Calculated properties

crystal, system, functional, remark, "built-in voltage (top electron barrier minus bottom, at zero displacement field) [V]"
short-circuited W(110)/Hf0.5Zr0.5O2(001)/W(110) capacitor with a polar Pca2_1 film, "monodomain film of 8 cation planes, chemically ordered, abrupt contacts, mismatch taken up by straining the bcc W, cubic fluorite as the zero of P, top interface decorated with 1/2 extra N per cation in the topmost plane", LDA on r2SCAN+rVV10 geometries, "not checked against measurements; such voltages were far off in lab checks, mostly with the wrong sign", 0.07
short-circuited Ru(0001)/Hf0.5Zr0.5O2(111)/Ru(0001) capacitor with a polar Pca2_1 film, "6 cation planes thick, ordered alloy, hcp Ru strained to fit the film, abrupt single-domain model, polarization counted from cubic fluorite, with 1/2 O removed for each outermost cation at its top interface", PBEsol on r2SCAN+rVV10 geometries, "not checked against measurements; such voltages were far off in lab checks, mostly with the wrong sign", -0.24
short-circuited Mo(110)/Hf0.5Zr0.5O2(001)/Mo(110) capacitor with a polar Pca2_1 film, "8 cation planes thick, ordered alloy, bcc Mo strained to fit the film, abrupt single-domain model, polarization counted from cubic fluorite, with Nb in place of all the outermost cations and 1/2 O added for each outermost cation at its top interface", RPBE on r2SCAN+rVV10 geometries, "not checked against measurements; such voltages were far off in lab checks, mostly with the wrong sign", 0.31